{"formula": "MgHgPbGeAs4", "sg": "C2", "xc": "r2SCAN0", "remark": "doubtful: it includes the strain energy of another functional's geometry", "mixing energy relative to MgHgPb₂As₄ and MgHgGe₂As₄ in the I-4 structure [meV per atom]": 10.08}
{"formula": "Mg2Hg2Pb3GeAs8", "sg": "C2", "xc": "DFT (LDA)", "remark": "doubtful: it includes the strain energy of another functional's geometry", "mixing energy relative to MgHgPb₂As₄ and MgHgGe₂As₄ in the I-4 structure [meV per atom]": 6.841}